First-principles data

Au₂MgMnN₂Pt₄ (I4/mmm, no. 139), constrained to the MgMnNi₄Au₂N₂ lattice by HSE06 hybrid DFT -> calculated bandgap 0.00 eV
BaCdW2O8 (I-4m2) by r2SCAN+rVV10 -> calculated bandgap 3.75 eV